{"compound": "C8H4N2Se2", "space_group": "P21/c", "method": "HSE06+D3", "minimum distance from N to its nearest neighbors [Å]": 1.282, "longest N–X distance (X = first-shell neighbor) [Å]": 1.383}
{"compound": "La4N2O3", "space_group": "C2/m", "method": "HSE06", "minimum distance from N to its nearest neighbors [Å]": 2.330, "longest N–X distance (X = first-shell neighbor) [Å]": 2.371}
{"compound": "InSc3N4", "space_group": "C2/c", "method": "r2SCAN", "minimum distance from N to its nearest neighbors [Å]": 2.207, "longest N–X distance (X = first-shell neighbor) [Å]": 2.329}
{"compound": "C5H8F4N2O", "space_group": "C2/c", "method": "r²SCAN+D3(BJ)", "minimum distance from N to its nearest neighbors [Å]": 1.410, "longest N–X distance (X = first-shell neighbor) [Å]": 1.464}